Simulation summary

amorphous Ta<sub>36</sub>Si<sub>14</sub>N<sub>50</sub> with one Ta atom replaced by Au, mean value over the sites sampled / PBEsol on r²SCAN geometries (remark: not checked against measurements; a learned potential made the glass; the glass settled further at some sites; some hops differ from the host atom's; only 1 site gave a value; sites were chosen for an easy hop of the host's atom) / vacancy binding energy, E<sub>b</sub>, with a neighbouring Ta vacancy (positive if attractive) -0.20 eV / vacancy-mechanism activation energy referenced to Ta self-diffusion, ΔE<sub>m</sub> − E<sub>b</sub> with E<sub>b</sub> positive for attraction -0.37 eV
monoclinic zirconium(IV) oxide, substitutional Cl impurity at the O site (ClO), charge 0, spin 1/2, on the O site with 3 Zr at a mean 2.09 Å, about C1 symmetry, nucleus: O with 4 Zr at 2.15 to 2.28 Å, 3.77 Å from the atom with the most spin / DFT-HSE06 / ¹⁷O A-tensor eigenvalue of smallest magnitude 1.64 MHz / ¹⁷O A-tensor eigenvalue of intermediate magnitude 1.79 MHz / oxygen-17 hyperfine interaction tensor eigenvalue farthest from zero -5.34 MHz / core contribution to the ¹⁷O Fermi contact term 1.50 MHz
m-hafnium(IV) oxide, substitutional N impurity at the O site (NO), at the O site with 3 Hf neighbors (average distance 2.08 Å), spin moment 0 μB in the +3 charge state and 1 μB in the +2 charge state, with the +2 charge state in a metastable structure / DFT-r2SCAN (remark: one charge is never the lowest (negative U); this method missed its lab check) / charge-state transition level (+3/+2) referenced to the VBM 0.56 eV / charge-state transition level (+3/+2) under the CBM 4.02 eV
low-density amorphous InGaZnO<sub>4</sub> (5.24 g/cm³), Ga atom (bonded to 3 O and 1 H; to 4 O without the defect; 1.43 Å from the defect) at an O vacancy holding one H (charge -1; as H on metal; the missing O was bonded to 2 Ga and 1 Zn; nearest metals Ga at 1.4 Å, Ga at 1.4 Å, Zn at 1.9 Å, Ga at 3.8 Å and In at 3.8 Å) / DFT-r2SCAN (remark: such values missed their lab check; a learned potential made the glass; metals trap two of the electrons, and in HSE06 such forms are almost never as stable as charge +1) / C_Q(⁷¹Ga) -10.9 MHz / EFG asymmetry parameter η 0.21
wurtzite Al<sub>0.67</sub>Sc<sub>0.33</sub>N with substitutional Be (4.17% of cations) and substitutional O (4.17% of anions), no applied stress, one SQS realization with cell contents Al<sub>30</sub>Sc<sub>16</sub>Be<sub>2</sub>N<sub>46</sub>O<sub>2</sub> / DFT-HSE06 (remark: not checked against measurements) / cell parameter a 3.264 Å / c 4.965 Å
dehydrated amorphous SiO<sub>2</sub> with 1.4 free OH groups per nm² and strained, exposed Si atoms, reaction O-H* + Ru(tmm)(CO)3 → O-Ru(CO)3(tmm·H)* (Ru(tmm)(CO)3 = tricarbonyl(trimethylenemethane)ruthenium) at a full inhibitor layer of aniline (bound by aniline → C6H6N* + H*; 1.4 per nm²), less one molecule per cell,, A = 1.45 nm², P = 10 Pa / transition-state theory on HSE06-D3(BJ)//r²SCAN+rVV10 (remark: not checked against measurements; one patch of a glass that a learned potential made; the product can fall back, so it assumes a further step that takes 1 s; the slab has a lower form; with estimated vibrations) / log10 of the net turnover frequency in s⁻¹ at 150 °C, neglecting competing reactions -6.5 / log10 of the net turnover frequency in s⁻¹ at 250 °C, neglecting competing reactions -6.3 / log10 of the net turnover frequency in s⁻¹ at 350 °C, neglecting competing reactions -7.4
W-site Mn in free-standing 2H-WSe<sub>2</sub> single layer / r²SCAN+rVV10 (remark: a lower bound, as the guest's own compounds aren't counted; not checked against measurements) / formation energy E<sub>f</sub> of the neutral defect in the W-rich limit, relative to alpha-Mn 1.37 eV / formation energy E<sub>f</sub> of the neutral defect in the Se-rich limit, relative to alpha-Mn -0.26 eV
rutile (titanium(IV) oxide), substitutional Ge impurity at the Ti site (GeTi), Δμ<sub>i</sub> = 0 for all elements, relative to the elemental phases / rev-vdW-DF2 with HSE06 band edges (remark: not checked against measurements) / formation energy (E<sub>F</sub> = E<sub>g</sub>/2) 4.55 eV / favoured charge state with the Fermi energy at the middle of the band gap 0.00 e
the gas-phase reaction AsMe2(NHMe) → AsMe2 + NHMe / a collision-limit estimate on CCSD(T)//PBE0-D3(BJ) (remark: not checked against measurements) / log10 of the upper-bound first-order rate constant (s⁻¹) in the high-pressure limit at 200 °C -9.9 / log10 of the upper-bound first-order rate constant (s⁻¹) in the high-pressure limit at 300 °C -4.9 / log10 of the upper-bound first-order rate constant (s⁻¹) in the high-pressure limit at 400 °C -1.4
amorphous In-Ga-Zn oxide (In:Ga:Zn = 3:1:1), In atom (bonded to 5 O; 3.04 Å from the defect) at interstitial H (charge +1; as a hydroxyl; nearest metals Ga at 2.6 Å, In at 2.6 Å, In at 2.6 Å, In at 3.0 Å and Zn at 3.2 Å) / DFT-r2SCAN (remark: such values missed their lab check, which had only other elements; a learned potential made the glass) / ¹¹⁵In C_Q 275 MHz / EFG asymmetry parameter η 0.35
CHCHCHC(CH)CHC adsorbed on Ru(0001) already carrying 3.9 O adatoms per square nanometre, slab area 1.02 × 10⁻¹⁴ cm² per cell / r²SCAN+rVV10//rev-vdW-DF2 (remark: the same calculation in rev-vdW-DF2 missed its lab check on clean surfaces; the layer rearranges into a higher form than its reference, and a lower one may exist) / formation energy ΔE<sub>f</sub> with respect to gaseous CH<sub>4</sub> and H<sub>2</sub> 7.76 eV / ΔΔE_ads vs. clean surface (positive = weaker binding) 1.25 eV
the aqueous cleavage of the Si-O bond of Si(OH)3-OSi(OH)3 (a cluster model of SiO2) by F⁻, 2 further explicit waters, etchant at 1 mol/L, associative path / ωB97M-V/C-PCM//B3LYP-D4 (remark: this method missed its lab check) / reactant-complex free energy at 25 °C, referenced to the free reactants -26.8 kJ mol⁻¹ / ΔG<sub>TS1</sub> relative to the sum of the isolated reactants (Si–F bond making, T = 25 °C) 13.5 kJ mol⁻¹ / Gibbs free energy change for forming the intermediate adduct from the separated reactants at 25 °C -15.8 kJ mol⁻¹ / free energy of the second transition state (Si–O bond breaking) relative to the isolated reactants at 25 °C 29.3 kJ mol⁻¹ / Gibbs free energy of the product complex relative to the separated reactants at 25 °C 6.7 kJ mol⁻¹
pristine Si(100) in the p(2×2) asymmetric-dimer structure, band of the antisymmetric deformation of CH3 bonded to C (mixed with the antisymmetric deformation of CH3 bonded to N; scissor of CH2 bonded to C and N; 8 modes per cell) at the reacting site after the step Hf(NEtMe)4 → Hf(NEtMe)3* + NEtMe*, computational cell 1.2 nm² in area / rev-vdW-DF2 (remark: the product may have lower forms) / intensity-weighted mean harmonic frequency 1439 cm⁻¹
surface reaction SiI<sub>3</sub>CH<sub>3</sub>(ad) → CH<sub>3</sub>(ad) + SiI<sub>3</sub>(ad) on Si-terminated TiSi<sub>2</sub>(021) (C49 phase, axis order a < c < b) / harmonic transition-state theory on optB88-vdW//rev-vdW-DF2 (remark: the same calculation in rev-vdW-DF2 missed its lab check on barriers; the surface itself rearranges; an adsorbate has partly split; a lower path, on which other bonds change too, may exist; only an estimate, as no saddle converged) / log10 of the reverse rate coefficient in s⁻¹ per surface site at 300 °C, for unit coverages of the reacting species -1.5
gaseous RhF(NH2), name: amidofluororhodium / ωB97M-V//ωB97X-D3(BJ) (remark: a ground state's spin is unsure) / anion energy change on optimisation from the neutral molecule's geometry -0.11 eV
interstitial O at the L1_2 Al<sub>3</sub>Sc Σ5 (210)[001] symmetric tilt grain boundary, solute coverage of 0.89 nm⁻² / LAK + Landauer transport (remark: the same calculation in r2SCAN missed its lab check on pure metals' clean boundaries; may not be converged) / added area-specific resistance vs. the undoped boundary 0.26 fΩ m² / specific resistance 1.82 fΩ m² / mean electron reflection probability 51.2 % / G/A (Landauer) 0.2806 ×10¹⁵ S/m²
CrB-type strontium monogermanide (Cmcm, No. 63), r2SCAN cell and atomic positions, with b > a > c / PBEsol + Boltzmann transport with a constant mean free path (remark: the same calculation in r2SCAN missed its lab check; so anisotropic that a polycrystal's value can lie far from the mean) / ordinary R<sub>H</sub> at 295 K (H ∥ a, low-field limit, negative if electron-like) -15.0 ×10⁻¹⁰ m³/C / ordinary R<sub>H</sub> (B ∥ b, B → 0, 295 K) 4.53 ×10⁻¹⁰ m³/C / low-field ordinary Hall coeff. (295 K, B ∥ c, n-type negative) -14.8 ×10⁻¹⁰ m³/C / direction-averaged ordinary low-field Hall coefficient R<sub>H</sub> at 295 K (negative for electrons) -8.42 ×10⁻¹⁰ m³/C
carbon (Fd-3m, No. 227), Cl<sub>i</sub> migration, path: the lowest for long-range travel, charge -1 / DFT-PBEsol (remark: a change of spin could lower the barrier; the same calculation in r2SCAN missed its lab check) / volume of migration, defined as +∂E<sub>m</sub>/∂p 1.2 Å^3 / lowest slope of migration energy vs. tensile biaxial strain in the (001) plane among hop orientations -237 meV/% / highest slope of migration energy vs. tensile biaxial strain in the (001) plane among hop orientations 32 meV/% / minimum strain derivative of the migration barrier over orientations, uniaxial stress along [110] (tensile strain positive) -156 meV/% / maximum strain derivative of the migration barrier over orientations, uniaxial stress along [110] (tensile strain positive) 123 meV/%
clean Si(001)-2×1, reaction SbH3(g) → SbH2* + H* (dissociative adsorption; SbH2 goes to the Si atom and H to the Ge atom) at the two atoms of one dimer (bare Si and bare Ge), 2.36 nm² cell / r²SCAN+rVV10 (remark: this method missed its lab check on barriers; a lower path may exist) / activation barrier from the adsorbed state 0.62 eV / TS energy vs. separated reactants -0.41 eV / reverse reaction barrier 1.83 eV
adsorbate-free α-Al<sub>2</sub>O<sub>3</sub>(0001), band of the rock of CH3 bonded to Si (mixed with the antisymmetric Si-C stretch of CH3 bonded to Si; the 2nd highest in wavenumber of 3 such; 2 modes per cell) at the reacting site after the step SiMe3(NMe2) → SiMe3* + NMe2*, computational cell 1.4 nm² in area / r²SCAN+rVV10 (remark: the product may have lower forms) / fraction of the band's vibrational character from the assigned motion 59 %
magnesium-doped HfO<sub>2</sub>, monoclinic P21/c polymorph, 3.12% cation-site substitution, 1.56% of O sites vacant as compensation, polar-phase (001) in-plane lattice, ε<sub>∥</sub> = -2%, this phase in its lowest-energy epitaxial orientation, single quasirandom Hf<sub>31</sub>MgO<sub>63</sub> supercell / DFT (LDA) (remark: not checked against measurements) / ΔE vs. polar Pca21 film -37.0 meV per formula unit
ZnO (wurtzite, P6_3mc), (0001) film, biaxial in-plane strain of +1% / DFT-PBEsol (remark: the same calculation in r2SCAN+rVV10 missed its lab check) / ε<sub>∞</sub> perpendicular to c 5.29 / electronic contribution-only relative permittivity ε<sub>∞</sub>,33, 3 ∥ c 5.29
an adlayer of cod on Al-terminated θ-CuAl2(001), 1.83 nm² cell, cod: 1,5-cyclooctadiene / rev-vdW-DF2 (remark: not checked against measurements; the surface itself rearranges; at best metastable in rev-vdW-DF2; a forced packing, past saturation) / coverage-averaged adsorption energy at 4.4/nm², per adsorbate, negative when stable 0.20 eV
Ir<sub>3</sub>HfB<sub>4</sub> (P6<sub>3</sub>/m, No. 176), cell and coordinates from the r²SCAN meta-GGA / PBEsol + Boltzmann transport with a constant mean free path (remark: the same calculation in r2SCAN missed its lab check; so anisotropic that a polycrystal's value can lie far from the mean) / Hall carrier density at 295 K from the absolute value of the average Hall coefficient 1.61 ×10²² cm⁻³ / Hall mobility at 295 K divided by the mean free path in nm 1.96 cm² V⁻¹ s⁻¹